{"formula": "AlInO3", "sg": "R32, #155", "case": "under biaxial strain of +0.5% in the (0001) plane", "xc": "MACE-MPA-0 (machine-learned potential)", "elastic strain energy [meV per atom]": 0.680, "mean in-plane normal stress in the tension-positive convention [GPa]": 1.994}
{"formula": "Mg2O4Si", "sg": "Fd-3m, #227", "case": "uniaxial ε_[001] = +2%, ε_⊥ = 0", "xc": "rigid-ion Morse (force field)", "elastic strain energy [meV per atom]": 3.363, "applied uniaxial stress (σ > 0 for tension) [GPa]": 5.370}
{"formula": "GeSi2O6", "sg": "C222", "case": "-1.6% biaxial strain in the (010) plane", "xc": "PET-OMAD-S (machine-learned potential)", "elastic strain energy [meV per atom]": 4.194, "mean in-plane normal stress in the tension-positive convention [GPa]": -2.826}
{"formula": "PbSnSTe", "sg": "R3m", "case": "+1.2% biaxial strain in the (0001) plane", "xc": "PBEsol", "elastic strain energy [meV per atom]": 1.777, "mean in-plane normal stress in the tension-positive convention [GPa]": 0.862}
{"formula": "MgS4Zn3", "sg": "P3m1, #156", "case": "-3.6% uniaxial deformation along [0001]", "xc": "PET-MAD-S 1.6 (machine-learned potential)", "elastic strain energy [meV per atom]": 8.849, "applied uniaxial stress (σ > 0 for tension) [GPa]": -3.763}
{"formula": "HInO2", "sg": "Pmn21, #31", "case": "under biaxial strain of -1.2% in the (001) plane", "xc": "PBE", "elastic strain energy [meV per atom]": 2.203, "mean in-plane normal stress in the tension-positive convention [GPa]": -2.625}
{"formula": "MgMn6Sn6", "sg": "P6/mmm", "case": "-1.5% biaxial strain in the (0001) plane, other dimensions held", "xc": "MACE-MPA-0 (machine-learned potential)", "elastic strain energy [meV per atom]": 4.509, "mean in-plane normal stress in the tension-positive convention [GPa]": -2.737}
{"formula": "GeHgSe2", "sg": "Pmn21, #31", "case": "under biaxial strain of +1.2% in the (001) plane", "xc": "PBE", "remark": "doubtful: it relaxed to a cell whose proportions differ from the given one's by over 8%", "elastic strain energy [meV per atom]": 0.579, "mean in-plane normal stress in the tension-positive convention [GPa]": 0.419}
{"formula": "InLiO", "sg": "P4/mmm, #123", "case": "under biaxial strain of -0.8% in the (110) plane", "xc": "PET-MAD-S 1.6 (machine-learned potential)", "elastic strain energy [meV per atom]": 1.651, "mean in-plane normal stress in the tension-positive convention [GPa]": -2.660}
{"formula": "Pt5Rh3", "sg": "I4/mmm, #139", "case": "under biaxial strain of +1% in the (001) plane", "xc": "PET-OMat-S (machine-learned potential)", "elastic strain energy [meV per atom]": 2.295, "mean in-plane normal stress in the tension-positive convention [GPa]": 2.362}
{"formula": "AgLa3S7Si", "sg": "P63, #173", "case": "under biaxial strain of -1.5% in the (0001) plane", "xc": "SevenNet-l3i5 (machine-learned potential)", "elastic strain energy [meV per atom]": 3.064, "mean in-plane normal stress in the tension-positive convention [GPa]": -1.403}
{"formula": "AlAs4GaIn2", "sg": "Pmm2, #25", "case": "under biaxial strain of -2.4% in the (100) plane", "xc": "PBE+D4", "elastic strain energy [meV per atom]": 11.65, "mean in-plane normal stress in the tension-positive convention [GPa]": -3.065}
{"formula": "H2CdO2", "sg": "P-3m1", "case": "-2.4% biaxial strain in the (0001) plane", "xc": "PBE+D3(BJ)", "elastic strain energy [meV per atom]": 5.715, "mean in-plane normal stress in the tension-positive convention [GPa]": -3.601}
{"formula": "HfO4Ti", "sg": "F-43m, #216", "case": "(001) plane strained biaxially by +1%, remaining dimensions unchanged", "xc": "PBEsol", "elastic strain energy [meV per atom]": 3.147, "mean in-plane normal stress in the tension-positive convention [GPa]": 1.853}
{"formula": "α-quartz SiO2", "sg": "P3121", "case": "-2% biaxial strain in the (0001) plane", "xc": "non-SCC DFTB (tight binding)", "elastic strain energy [meV per atom]": 2.419, "mean in-plane normal stress in the tension-positive convention [GPa]": -1.655}
{"formula": "N3Sc2Y", "sg": "P-3m1, #164", "case": "(0001) plane strained biaxially by +1%, remaining dimensions unchanged", "xc": "PET-OMat-S (machine-learned potential)", "elastic strain energy [meV per atom]": 3.415, "mean in-plane normal stress in the tension-positive convention [GPa]": 4.281}